Calculated properties

Calculations on Mg3Hg2O5 in I4/mmm with LDA yield a density of states within about 0.2 eV of the Fermi energy of 0.089 states/eV per atom.